First-principles data

* Mo3MnGa2C2 in P3m1: PBEsol formation energy -0.2 eV per atom
* Cu$_3$FrNa$_2$P$_2$ in R$\bar{3}$m, Rb atom occupying a Fr lattice site ($\mathrm{Rb_{Fr}}$), 1 in 4: PBEsol calculated widest gap near the Fermi level 0.325 eV, calculated gap between filled and empty levels 0.325 eV